Calculated properties

At the HSE06 level, NaLi3B2F10 (C2/m) (+0.5% biaxial strain in the (001) plane) shows a calculated energy band gap of 9.55 eV.
At the AM05 level, CdHf<sub>2</sub>N (Cmcm) shows a calculated energy band gap of 0.00 eV.
According to HSE06, In<sub>5</sub>B<sub>2</sub>Sb<sub>7</sub> (I-4m2) has a calculated energy band gap of 0.00 eV.
According to HSE06, WTaSi2 (P-6m2) (on the lattice of WMoSi2) has a calculated energy band gap of 0.00 eV.